Simulation summary

At the DFT (r2SCAN) level, a neutral Al vacancy in CrFe2Al in P4/mmm (32-atom cell) (remark: doubtful: the cells may be in different spin or electronic states, so their differences needn't come from the stated change) shows a DOS within ~0.4 eV of E_F of 0.826 states/eV per atom, a spin polarization P close to the Fermi level of -7.63 %, a total spin magnetic moment of the cell of 2.249 μB and a highest spin magnetic moment among all atomic sites of 2.305 μB.

At the DFT (r2SCAN) level, TiW2 in I4/mmm shows a DOS within ~0.4 eV of E_F of 0.951 states/eV per atom.

According to hybrid DFT (HSE06), monoclinic LiO₂ in P2₁/c (remark: doubtful: a missing or small moment may come from starting with too little spin, or none) has a calculated widest gap in the density of states around E_F of 4.418 eV and a calculated electronic gap between occupied and empty levels of 1.984 eV.

According to DFT (PBEsol), a (110)-oriented film of MgScGa (around 9 angstroms thick, outermost scandium swapped out for lutetium) has a conduction band minimum below the vacuum level of 3.33 eV.

According to HSE06+D3, a 2D sheet of tetragonal PH₄I in P4/nmm (3-layer) has a cleaving energy of 0.75 J m⁻².

At the DFT (PBEsol) level, a neutral indium vacancy (V(In)) in hexagonal Ti₂Pd₂InGa in P-6m2 (36 atoms per supercell) shows a DOS within ~0.4 eV of E_F of 0.684 states/eV per atom.

According to DFT (PBEsol), orthorhombic Yb₃AgHg₂Ge₃ in Amm2 has a formation energy of -0.58 eV per atom.

According to PET-MAD-S 1.6 (machine-learned potential), a neutral selenium vacancy (V(Se)) in orthorhombic CaAl₂S₂Se₂ in Cccm (relative to the pure elements, supercell of 56 atoms) has a defect formation enthalpy ΔH_f of 3.77 eV.

According to DFT (PBEsol), the (100) surface of Fe2NiAs in I4/mmm (7.0 Å film) has a work function of 4.52 eV.

According to SOGGA, As substituting for N (site 3 of 5) in InGa5N5Sb in P3m1 (1 in 15) has a DOS within ~0.4 eV of E_F of 0.127 states/eV per atom.

According to HSE12, a sheet of SbTeBr in P3m1 (2 layers) (remark: doubtful) has a conduction band minimum below the vacuum level of 5.74 eV.

At the DFT (r2SCAN) level, a neutral thallium vacancy (Vac(Tl)) in cubic AgTlVF₆ in F-43m (36 atoms per supercell) shows an average displacement of first-nearest-neighbor atoms away from the defect site of 0.100 angstrom and a largest displacement magnitude among host-lattice atoms of 0.138 angstrom.

According to HSE06+D3, a 2D sheet of monoclinic Hf₂ZrTiSe₈ in P2 (2-layer) has a conduction band minimum below the vacuum level of 5.11 eV.

According to rev-vdW-DF2+SOC, a sheet of MnSbTe in P3m1 (3 layers) has a magnetic moment per atom of 0.92 Bohr magnetons per atom.

At the hybrid DFT (HSE06) level, neutral hydrogen at an interstitial site (Hᵢ) in tetragonal SrMg₂Rh₂ in I4/mmm (relative to the pure elements, supercell of 25 atoms) (remark: doubtful: it includes the strain energy of another functional's geometry) shows a defect formation enthalpy ΔH_f of -0.69 eV.

According to PET-OMat-S (machine-learned potential), a bismuth-for-selenium substitution (Bi(Se)) (site 1 of 2) in a sheet of Sb₂Se₃ (1 in every 18 substituted) has a ΔE_sub of 1.21 eV.

At the hybrid DFT (HSE06) level, Pt substituting for Sn in IrSn2 in Fm-3m (1 in 16) shows a DOS within ~0.4 eV of E_F of 0.377 states/eV per atom.

According to HSE12s, Zr substituting for Ti in WTiC2 in Pmm2 (1 in 8) (remark: doubtful: the cell isn't fully relaxed) has a DOS within ~0.4 eV of E_F of 0.474 states/eV per atom.

At the WC level, the tetragonal AgCuSb(100) surface in P4/nmm (12.5 Å thick layer) (remark: doubtful: it includes the strain energy of another functional's geometry) shows a specific surface energy of 0.80 J m⁻².

At the SG4 level, triclinic Zr₅W in P-1 shows a DOS within ~0.4 eV of E_F of 1.365 states/eV per atom.

At the GW (G0W0@r²SCAN) level, the tetragonal In₂SbBi(110) surface in I-42d (4.7 Å thick layer) shows a calculated energy gap of 1.98 eV.

At the MS-B86bl level, a platinum-for-palladium substitution (Pt(Pd)) (11-fold site) in orthorhombic BaPd₄B in Pnma (1 in every 16 substituted) shows a DOS within ~0.4 eV of E_F of 0.294 states/eV per atom.

At the r²SCAN+rVV10 level, the (101) surface of Ba3Lu2O6 in I4/mmm (8.4 Å film) shows a conduction band minimum below the vacuum level of 1.26 eV.

At the DFT (r2SCAN) level, neutral hydrogen at an interstitial site (Hᵢ) in tetragonal VIr₆Rh in P4/mmm (relative to the pure elements, supercell of 32 atoms) shows a defect formation enthalpy ΔH_f of 0.65 eV.

According to LDA (VWN), a 2D sheet of rhombohedral Ta₂BSe₂ in R-3m (2-layer) has a DOS within ~0.2 eV of E_F of 0.360 states/eV per atom.

According to PET-OMat-S (machine-learned potential), Hf3NbN4 in R-3m (remark: without LO-TO splitting) has a highest-frequency Γ mode without LO–TO splitting of 532 1/cm.

According to HISS, the orthorhombic RhCu₅(100) surface in Cmmm (3.7 Å thick layer) (remark: doubtful) has a DOS within ~0.2 eV of E_F of 0.316 states/eV per atom.

According to vdW-DF2, As5P3 in P1 has a direction-averaged hole mass m_h (harmonic mean) of 0.376 m_e, a G_H of 11.15 GPa, a Hill Young's modulus E_H of 28.92 GPa, a max. Γ phonon freq. (computed cell) of 326.6 1/cm, an alloy formation energy referenced to the Cmce phases of phosphorus and arsenic of 36.79 meV atom⁻¹ and a VRH Poisson's ratio of 0.297.

At the AM05 level, a neutral carbon vacancy (V(C)) (next to 3 Mo and 3 Ta) in trigonal Ta₃MoC₂ in P3m1 (relative to the pure elements, supercell of 24 atoms) (remark: doubtful: it includes the strain energy of another functional's geometry) shows a defect formation enthalpy ΔH_f of 2.75 eV.

According to SOGGA, tetragonal Ir₃Co₅ in I-4m2 has a magnetic moment per atom of 1.02 Bohr magnetons per atom.

At the optB88-vdW level, the (110) surface of CaInN in P4/nmm (10.2 Å film) (remark: doubtful: it includes the strain energy of another functional's geometry) shows a specific surface energy of 0.55 J m⁻².

At the DFT (r2SCAN) level, In substituting for Pd in ScZr2PdCu2Al3 in Amm2 (1 in 4) shows a cell parameter a of 4.070 angstrom, a lattice parameter b of 11.43 angstrom, a c lattice constant of 6.647 angstrom, an average bond length at the dopant site (9 nearest neighbors) of 2.794 angstrom and a relative change in mean atomic volume of 1.549 %.